Task: estimate the GGA-PBEsol result for the (10$\bar{1}$0) AgCu$_2$Pd$_3$ surface (#164) (7.1 Å thick film).
Answer: γ$_{surf}$ 1.80 J/m2

Q: What does MS1 give for the (010) surface of BaN6 (P21/m) (4.3 Å film) (remark: doubtful: it includes the strain energy of another functional's geometry)?
A: The γ$_{surf}$ is 0.21 J/m2.

Q: What does GGA-PBEsol give for the (10$\bar{1}$0) La$_3$PtRh$_2$Sn$_3$ surface (#189) (19.4 Å thick film)?
A: The γ$_{surf}$ is 1.19 J/m2.

Q: What does HSE06 give for the (100) surface of Pt3Si (Pnma) (5.5 Å film) (remark: doubtful: it includes the strain energy of another functional's geometry)?
A: The γ$_{surf}$ is 1.84 J/m2.

Q: What does r2SCAN+SOC give for the (11$\bar{2}$0) HgSe$_2$Te$_3$Zn$_4$ surface (#160) (6.3 Å thick film) (remark: doubtful: it includes the strain energy of another functional's geometry)?
A: The γ$_{surf}$ is 0.27 J/m2.

Task: estimate the EAM (force field) result for the (0 1 0) Al$_5$Co$_6$Ta surface (#65) (12.2 Å thick film).
Answer: γ$_{surf}$ 1.08 J/m2

Task: estimate the HSE12 result for the (0001) surface of NbGe2 (P6422) (13.5 Å film) (remark: doubtful: it includes the strain energy of another functional's geometry).
Answer: γ$_{surf}$ 2.13 J/m2

Q: What does rev-vdW-DF2 give for the (001) surface of Ti3Nb2 (I4/mmm) (14.5 Å film) (remark: doubtful: it includes the strain energy of another functional's geometry)?
A: The γ$_{surf}$ is 1.84 J/m2.

Q: What does PET-OMAD-S (machine-learned potential) give for the (11-20) surface of RbNbCl6 (R-3m) (14.4 Å film)?
A: The γ$_{surf}$ is 0.02 J/m2.

Task: estimate the SCAN result for a (0001)-oriented surface of trigonal CeCl6Cs2 (P-3m1) (film thickness 18.0 Å) (remark: doubtful: it includes the strain energy of another functional's geometry).
Answer: γ$_{surf}$ 0.08 J/m2

Task: estimate the r²SCAN result for the (1 1 0) AlAu$_6$Pd$_2$ surface (#12) (5.8 Å thick film).
Answer: γ$_{surf}$ 1.09 J/m2

Task: estimate the r²SCAN result for the (110) surface of Hf2PdCu (P4/mmm) (4.6 Å film).
Answer: γ$_{surf}$ 1.81 J/m2

Q: What does HSE06 give for the (11$\bar{2}$0) GaMgZn surface (#187) (6.5 Å thick film) (remark: doubtful: it includes the strain energy of another functional's geometry)?
A: The γ$_{surf}$ is 0.78 J/m2.

Task: estimate the HSE06 result for the (1 1 0) Ir$_5$Sc$_4$Ti surface (#123) (8.7 Å thick film) (remark: doubtful: it includes the strain energy of another functional's geometry).
Answer: γ$_{surf}$ 2.16 J/m2

Q: What does r2SCAN+rVV10 give for the (100) surface of Rh4CoNi5 (C2/m) (12.8 Å film) (remark: doubtful: it includes the strain energy of another functional's geometry)?
A: The γ$_{surf}$ is 2.70 J/m2.

Q: What does r²SCAN give for the (1 1 1) Mg$_8$SiSn$_3$ surface (#221) (3.8 Å thick film)?
A: The γ$_{surf}$ is 0.60 J/m2.

Task: estimate the rev-vdW-DF2 result for the (0 1 0) C$_3$La$_2$MoW surface (#8) (6.8 Å thick film) (remark: doubtful: it includes the strain energy of another functional's geometry).
Answer: γ$_{surf}$ 1.86 J/m2

Task: estimate the GGA-PBEsol result for the (100) surface of SrCaAg (I4mm) (9.5 Å film).
Answer: γ$_{surf}$ 0.67 J/m2

Experiment gives InP (F-43m) a surface energy of 0.86 J/m² (single crystal, (110) face, indentation bend fracture).
Q: What does HSE06 give for the (1 0 0) InP surface (#136) (17.9 Å thick film)?
A: The γ$_{surf}$ is 0.45 J/m2.

Q: What does GGA-PBEsol give for the (10-11) surface of AlB2-type ZrB2 (P6/mmm) (6.5 Å film)?
A: The γ$_{surf}$ is 3.15 J/m2.

Task: estimate the LDA+SOC result for the (11$\bar{2}$0) Ag$_2$CaS$_2$ surface (#164) (4.1 Å thick film).
Answer: γ$_{surf}$ 0.73 J/m2

Q: What does GGA-PBEsol give for the (1 0 0) Co$_4$Ga$_3$V surface (#139) (8.0 Å thick film)?
A: The γ$_{surf}$ is 1.85 J/m2.

Q: What does r²SCAN give for the (1 0 0) NiSiV surface (#62) (5.9 Å thick film) (remark: doubtful: it includes the strain energy of another functional's geometry)?
A: The γ$_{surf}$ is 2.89 J/m2.

Task: estimate the HSE06 result for the (11$\bar{2}$0) AlSbTeZn surface (#160) (4.3 Å thick film).
Answer: γ$_{surf}$ 0.37 J/m2